When an O atom (bonded to 1 Ga and 2 Zn at 1.83 to 1.98 Å) in amorphous InGaZnO<sub>4</sub> (undefected host, quenched structure no. 7) is calculated with r2SCAN with semicore states (remark: such values missed their lab check; a learned potential made the glass), the quadrupole coupling C_Q of ¹⁷O is 2.62 MHz.

We ran r2SCAN+rVV10 on the band of the symmetric N-C stretch of CH3 bonded to N (mixed with the rock of CH3 bonded to N; 3 modes per cell) at the reacting site after the step N-H* + Hf(NMe2)4 → N-Hf(NMe2)3* + HNMe2 on (10-10) face of AlN whose topmost Al atoms each carry one NH<sub>2</sub> and whose topmost N atoms each carry one H (cell area 0.9 nm²) (remark: noisy force constants; the product may have lower forms) and found that its harmonic wavenumber (intensity-weighted mean) is 968 cm-1 and its harmonic wavenumber with D in place of H is 833 cm-1.

When 5-atom Rh cluster on α-cristobalite SiO<sub>2</sub>(101) with 4.9 F per 100 Å² (not reacted with the substrate) is calculated with rev-vdW-DF2 (remark: the same calculation in r2SCAN+rVV10 missed its lab check; rests on an intact structure that is metastable against reacting with the surface), the energy of the heaped or upright form less the flat-lying form is -1.67 eV.

We ran transition-state theory on optB88-vdW//r2SCAN+rVV10 on the reaction MoCl5 → MoCl4* + Cl* at a full inhibitor layer of acetylacetone (enol) (bound by Hacac → C5H7O2* + H*; 2.6 per nm²) on bare C54-TiSi2(001) (1.57 nm² cell, gas at 10 Pa) (remark: not checked against measurements; an unconfirmed saddle; each molecule is taken to wait as the bound ion; its electronic state is in doubt; the adsorbed precursor is ionized, so this holds only at about one per cell; the inhibitors move aside, over an unknown barrier; the slab has a lower form; with estimated vibrations) and found that its Arrhenius activation energy of the reaction from the adsorbed state (400 °C) is 0.04 eV, its log10 of the rate constant of the reaction from the adsorbed state in s⁻¹ (400 °C) is 10.4 and its log10 of the forward rate per site in s⁻¹, ignoring the reverse reaction (400 °C) is 4.1.

We ran r2SCAN on an O atom (bonded to 2 In, 1 Ga and 1 Zn; 3.57 Å from the defect) at interstitial H (charge -1; as a hydroxyl; nearest metals In at 2.4 Å, In at 2.5 Å, Ga at 2.9 Å, Ga at 2.9 Å and In at 3.1 Å) in amorphous phase of In-Ga-Zn-O with 4:2:3 cation stoichiometry (remark: such values missed their lab check; a learned potential made the glass; it may ionize in a larger cell; metals trap two of the electrons, and in HSE06 such forms are almost never as stable as charge +1; includes a lasting rearrangement of the glass) and found that its quadrupole coupling C_Q of ¹⁷O is 3.30 MHz and its field-gradient asymmetry η is 0.75.

We ran LAK on r2SCAN geometries on an O atom (neighbours Ga at 1.85 Å (which has 4 O), Ga at 1.88 Å (4 O), In at 2.12 Å (6 O); 2.48 Å from the defect) at an O vacancy (charge +1; the missing O was bonded to 1 In and 2 Ga; nearest metals In at 2.0 Å, Ga at 2.0 Å, Ga at 3.1 Å, Ga at 3.1 Å and Ga at 3.5 Å) in amorphous indium gallium oxide with an atomic In:Ga ratio of 1:5 (remark: not checked against measurements; a learned potential made the glass; this form is never the stable one in HSE06) and found that its isotropic ¹⁷O hyperfine coupling is -47.2 MHz, its principal ¹⁷O hyperfine value (smallest in size) is -38.2 MHz, its principal ¹⁷O hyperfine value (middle in size) is -38.3 MHz and its principal ¹⁷O hyperfine value (largest in size) is -65.2 MHz.

When the dication [Zr(C<sub>6</sub>H<sub>6</sub>O<sub>7</sub>)(H<sub>2</sub>O)<sub>5</sub>]²⁺ in water (square antiprismatic, singlet, ligand bound by 1 alcohol O and 2 carboxyl O, protonated at carboxyl O ×2; ligand, in any protonation state: citrate) is calculated with ωB97M-V/SMD//B3LYP-D4 with no outer waters, the intrinsic atomic orbital charge on Zr is 1.80 e, the intrinsic atomic orbital charge on the citrate ligand is -0.82 e, the mean intrinsic atomic orbital charge per water ligand is 0.20 e and the intrinsic atomic orbital charge on the most positive H is 0.446 e.

We ran HSE06-D3(BJ)//r2SCAN+rVV10 on the reaction SiH3Cl(g) → SiH2Cl* + H* (dissociative adsorption) at the two atoms of one dimer (bare Ge and bare Ge) on otherwise H-terminated Ge(001)-(2×1) (2.56 nm² surface cell) (remark: r2SCAN+rVV10 missed its lab check on barriers) and found that its activation barrier (from the adsorbed state) is 0.45 eV, its transition-state energy (relative to the separated reactants) is -0.05 eV, its reverse barrier is 1.82 eV and its overall barrier (largest rise from any state to a later one) is 0.45 eV.

When a free-standing (-111) film of 5 cation layers cut from monoclinic (P21/c) ZrO2 (with 4 × (O replaced by 2 F) on each face per 44 Å² cell) is calculated with r2SCAN+rVV10 (remark: not checked against measurements), the effective coordination number in cation layer 1 (counted from the surface, mean of both faces) is 6.5, the effective coordination number in cation layer 2 (counted from the surface, mean of both faces) is 6.7 and the effective coordination number in cation layer 3 (counted from the surface, mean of both faces) is 6.7.

We ran r2SCAN+rVV10//rev-vdW-DF2 on the reaction Ti(CH3)2Cp2* → Ti(CH3)Cp2* + CH3* on Al-terminated Al3Ti(110) (remark: the same calculation in rev-vdW-DF2 missed its lab check; may include the slab's own magnetism; it probably has a faster way to split; an earlier saddle may be higher) and found that its activation barrier from the adsorbed reactant is 0.10 eV and its energy of the transition state relative to the gas-phase reactant is -0.58 eV.

When randomly distributed Cu vacancies in CuAl (C2/m) (concentration 6% on the copper sublattice, 3.0 per 100 sites overall) is calculated with PBEsol, the shortest distance from Cu to the nearest Cu is 2.50 Å, the shortest distance from Cu to the nearest Al is 2.35 Å and the shortest distance from Al to the nearest Al is 2.72 Å.

We ran a collision-limit estimate on ωB97M(2)//PBE0-D3(BJ) on the gas-phase reaction Ga(allyl)Me2 → GaMe2 + allyl (remark: not checked against measurements) and found that its log10 of an upper bound on the high-pressure rate constant in s⁻¹ (200 °C) is -10.0, its log10 of an upper bound on the high-pressure rate constant in s⁻¹ (300 °C) is -5.1 and its log10 of an upper bound on the high-pressure rate constant in s⁻¹ (400 °C) is -1.6.

When the aqueous conversion of [BiCl(OH)(H2O)4]⁺ (pentagonal pyramidal, singlet) to [BiCl(OH)(H2O)5]⁺ (pentagonal bipyramidal, singlet) (H₂O(l) used to balance the equation) is calculated with ωB97M-V/SMD//B3LYP-D4 with 12 explicit outer waters and a learned potential's vibrations (remark: not checked against measurements; unsure by about 10 kJ/mol), the standard Gibbs energy change at 25 °C is 23.0 kJ/mol.

We ran ωB97M-V/C-PCM//B3LYP-D4 on the aqueous oxidation of the Ge-H bond of Ge(SiH3)2F-H (a cluster model of SiGe) by HO2⁻ (3 further explicit waters, etchant at 1 mol/L, multistep oxidation) (remark: this method missed its lab check) and found that its Gibbs energy of the reactant complex relative to the separated reactants (25 °C) is 8.7 kJ/mol, its Gibbs energy of the intermediate relative to the separated reactants (adduct, 25 °C) is -25.3 kJ/mol and its Gibbs energy of the product complex relative to the separated reactants (25 °C) is -383.3 kJ/mol.

When EtI adsorbed on bare W(110) (coverage 0.88 per nm², intact) is calculated with vdW-DF2 (remark: the same calculation in r2SCAN+rVV10 missed its lab check; at best metastable, as a reacted form is lower in r2SCAN+rVV10), the adsorption energy (negative if bound) is -0.75 eV.

We ran r2SCAN+rVV10 on W(NtBu)2(NMe2)2 adsorbed on bare bixbyite In2O3(111) (associative (non-dissociative) adsorption at 0.56 nm⁻²) and found that its shortest bond from adsorbate N to surface In is 2.31 Å, its shortest bond from adsorbate W to surface O is 2.21 Å, its largest change in W-N bond length on adsorption is 0.166 Å, its largest change in C-N bond length on adsorption is 0.024 Å and its largest change in C-H bond length on adsorption is -0.012 Å.

When the gas-phase dissociative electron attachment e⁻ + Rh(acac)2 → Rh(acac)⁻ + acac (acac: acetylacetonato) is calculated with PBE0-D3(BJ)//ωB97X-D3(BJ) (remark: not checked against measurements; a ground state's spin is unsure), the thermochemical threshold energy at 0 K is 3.40 eV.

We ran HSE06 (relaxed in HSE06) on an O vacancy holding two H in amorphous In-Zn oxide (In:Zn = 1:1) (5 sampled electron trap sites, E<sub>F</sub> at the CBM) (remark: a learned potential made the glass; not checked against measurements) and found that its share of sites whose stable charge is +2 is 100 %.

We ran PBEsol on Ge-doped wurtzite GaN with Ge on 12.5% of cation sites and charge-compensating vacancies on 4.17% of cation sites (fully relaxed, single Ga<sub>40</sub>Ge<sub>6</sub>N<sub>48</sub> SQS) (remark: not checked against measurements) and found that its static permittivity perpendicular to c (at fixed strain) is 10.40 and its static permittivity along c (at fixed strain) is 11.49.

We ran RPBE//rev-vdW-DF2 on Al(CH3CH(CH2)CH3)2 adsorbed on Al-terminated γ-TiAl(110) (remark: the same calculation in rev-vdW-DF2 missed its lab check; some starts fell apart, so it may be short-lived) and found that its formation energy (against Al(s), CH4(g) and H2(g)) is 6.26 eV.

When a 5-atom Mo cluster on Ir(111) (lowest form found, unreacted with the surface) is calculated with r2SCAN+rVV10 (remark: this method missed its lab check), the binding energy per atom against isolated adatoms (positive if bound) is 0.34 eV, the energy per atom relative to the bulk metal is 0.81 eV, the binding energy per atom against free atoms (positive if bound) is 5.18 eV and the energy to split into adsorbed clusters of 3 and 2 atoms is 0.89 eV.

When CCHCCHCHCC* dissociation into CHCCHCHCC* and C* on Ru(10-11) is calculated with harmonic transition-state theory on rev-vdW-DF2 (remark: this method missed its lab check on barriers), the log10 of the forward rate constant in s⁻¹ (200 °C) is 3.9, the log10 of the forward rate constant in s⁻¹ (300 °C) is 5.6, the log10 of the forward rate constant in s⁻¹ (400 °C) is 6.8 and the log10 of the backward rate constant in s⁻¹ (300 °C, per site at unit coverages) is -0.9.

We ran HSE06 on NbSiAs (P4/nmm) (r²SCAN geometry) and found that its product ρλ of resistivity and mean free path (constant mean free path, along a) is 45.6 ×10⁻¹⁶ Ω m², its product ρλ of resistivity and mean free path (constant mean free path, along c) is 53.8 ×10⁻¹⁶ Ω m² and its product ρλ of resistivity and mean free path (constant mean free path, from the conductivity's mean over directions) is 48.0 ×10⁻¹⁶ Ω m².

We ran r2SCAN+rVV10//rev-vdW-DF2 on adsorbed HCHO on Sc–Si-terminated ScSi(010) (lattice constants ordered c < a < b) (remark: the same calculation in rev-vdW-DF2 missed its lab check on binding energies) and found that its harmonic free energy of adsorption at 10 Pa (200 °C) is -1.08 eV, its harmonic free energy of adsorption at 10 Pa (300 °C) is -0.82 eV and its harmonic free energy of adsorption at 10 Pa (400 °C) is -0.58 eV.

We ran r2SCAN+rVV10 on vacancy-compensated Y-doped Pca2₁ ZrO<sub>2</sub>, Y on 6.25% of cation sites and vacancies on 1.56% of O sites (film orientation (001), -1% biaxial strain, single quasi-random Zr<sub>30</sub>Y<sub>2</sub>O<sub>63</sub> supercell, lowest unconstrained path located for switching 32 formula units) and found that its volume per cation site (at the transition state) is 33.79 Å³ and its theoretical band gap (at the transition state) is 4.14 eV.

When gaseous TaMe (name: methyltantalum) is calculated with PBE0-D3(BJ)//ωB97X-D3(BJ), the electronic energy of the quintet relative to the triplet is 0.07 eV.

When an adlayer of CHC on Mo/N-terminated β-Mo2N(001) (1.08 nm² cell) is calculated with RPBE//rev-vdW-DF2 (remark: not checked against measurements), the mean formation energy per adsorbate (9.3 per nm², against CH4(g) and H2(g)) is 3.83 eV.

When the gas-phase reaction SnH3(iPr) → SnH2 + C3H8 is calculated with r2SCAN-D4//PBE0-D3(BJ) (remark: not checked against measurements), the reaction enthalpy at 298 K is 55.9 kJ/mol.

We ran r2SCAN+rVV10 on a slab model of the monoclinic Hf<sub>0.5</sub>Zr<sub>0.5</sub>O<sub>2</sub> (111) surface (P21/c, free-standing, 5 cation layers) (alternating Hf and Zr planes, 1 NH<sub>3</sub> adsorbed per 49 Å² cell on each surface) (remark: not checked against measurements) and found that its spacing between cation layers 1 and 2 (counted from the surface, mean of both faces) is 2.824 Å and its spacing between cation layers 2 and 3 (counted from the surface, mean of both faces) is 2.832 Å.

We ran RPBE on rescaled r2SCAN geometries on cleavage along a (111) plane doped with Li at Cu sites in copper (Fm-3m) (Li areal density 4.52 nm⁻², i.e. 1 per 4 in-plane primitive cells, uncharged cell, interlayer spacing 2.06 Å at the cut) (remark: not checked against measurements) and found that its change in the rigid work of separation per Li atom (from the pure crystal's) is -0.11 eV, its peak traction (in rigid separation, estimated at r2SCAN's peak opening) is 16.1 GPa and its relative change in the peak traction (from the pure crystal's, estimated at r2SCAN's peak opening) is -6.9 %.

When solid Sn(C7H5O2)2 (C7H5O2 has SMILES O=c1cccccc1[O-]) (crystalline molecular solid, P-1 symmetry, primitive-cell Z = 2) is calculated with r2SCAN+rVV10//rev-vdW-DF2 (remark: the same calculation in rev-vdW-DF2 missed its lab check on differences between like compounds), the static sublimation energy (no vibrations) is 147.5 kJ/mol and the sublimation enthalpy at 298 K (estimated as the static energy minus 2RT) is 142.6 kJ/mol.

We ran HSE06 on V_O in amorphous In-Ga-Zn-O (In:Ga:Zn = 3:2:1 at. ratio) (174-atom supercell, sample 2) (remark: a learned potential made the glass; not checked against measurements; the RPA puts such levels lower in energy; corrected for the glass's own relaxation) and found that its transition level below conduction band (+2/0, between each charge's most stable site) is 0.03 eV.